Task: estimate the HISS result for N on O's site with added H near the interface of amorphous Al2O3 on β-Ga2O3(-201) (3.3 Å inside β-phase Ga2O3 from interface #1) (remark: one site in one model; an unsure charge correction; the passivant doesn't stay bonded at the defect; its depth differs with its charge; not checked against measurements).
Answer: detachment energy of hydrogen as a free atom, with the charge state staying at +4 4.49 eV